BaCu₂Si₂N [No. 139] / PBEsol / formation energy: -0.55 eV per atom
V2TaSn [Cmcm], -2.25% biaxial strain in the (001) plane / revTPSS / density of states within about 0.2 eV of the Fermi level: 0.889 states/eV per atom
Cu₂PbTe₃ [No. 44] / HSE06 / volume: 29.9 Å³ per atom
WVGeSi₃ [No. 8] / LDA (remark: doubtful: it includes the strain energy of another functional's geometry) / formation energy: -0.38 eV per atom
ZrGa₂Al [No. 119] / HSE06 / elastic constant C13: 45.01 GPa / elastic constant C33: 216.3 GPa / elastic constant C44: 90.07 GPa / Poisson's ratio (Hill average): 0.187 / longitudinal speed of sound in a polycrystal: 6.045 km/s / transverse speed of sound in a polycrystal: 3.751 km/s
TaNbPd₄ [No. 47] / PBEsol / phonon-limited resistivity at 300 K: 13.3 μΩ cm
ZnCd3S2Se2 [R3m] / r²SCAN+rVV10 (remark: doubtful: the gap is so narrow that the bands may be crossed or inverted) / theoretical band gap: 0.02 eV
BaSc₂Y [No. 123] / HSE03 / volume: 34.7 Å³ per atom